{"formula": "the gas-phase ion-pair formation e⁻ + SiF3(OSiH3) → SiF3⁻ + SiH3O⁺ (rearranged) + e⁻", "xc": "CCSD(T)//ωB97X-D3(BJ)", "remark": "not checked against measurements", "thermochemical threshold energy at 0 K [eV]": 10.06}
{"formula": "α-quartz silicon dioxide", "sg": "#154", "case": "V_{O}–V_{Si} complex, charge +1, spin 1/2, about C1 symmetry, nucleus: O with 1 O at 1.32 Å and 1 Si at 1.89 Å, 1.32 Å from the atom with the most spin", "xc": "HSE06 hybrid DFT", "remark": "this charge is never the stable one", "isotropic ¹⁷O hyperfine coupling a [MHz]": -49.1, "axial ¹⁷O hyperfine coupling b (A∥ = a + 2b) [MHz]": -77.2, "quadrupole coupling eQVzz/h of ¹⁷O [MHz]": -14.6, "field-gradient asymmetry η": 0.76, "net spin on the atom (in its Voronoi cell) [electrons]": 0.429, "net s spin on the atom (in its PAW sphere) [electrons]": 0.009}